First-principles data

Formula & Symmetry & Case & Theory & Remark & Density of states within about 0.4 eV of the Fermi level [states/eV per atom] \\
\hline
Sr2Mg4SnGe3 & C222, no. 21 & - & LDA & doubtful & 0.199 \\
CaTi2O4 & Cmcm, no. 63 & P dopant on a Ti site, 25% P substitution & r2SCAN+rVV10 & - & 0.245 \\
W3Cu2Al4 & C2/m & - & GGA-PBEsol & - & 0.614 \\
CuZn15 & P-6m2, no. 187 & Ga dopant on a Zn site (site 1 of 5), 1/45 substitution & r²SCAN & doubtful & 0.179 \\
Mo3Al8 & C2/m, no. 12 & Zn dopant on an Al site (site 4 of 4), 1/24 substitution & SOGGA11 & - & 0.297 \\
infinite-layer SrCuO2 & P4/mmm, no. 123 & F dopant on an O site, 1/16 substitution & r²SCAN & - & 0.166 \\
LaPt2B2C & I4/mmm & P substituting for C, 1 in 5 & r²SCAN & - & 0.361 \\
Sc10Sn3Sb3 & P-62m, no. 189 & neutral vacant Sb site, 32-site supercell & r2SCAN-L & - & 0.936 \\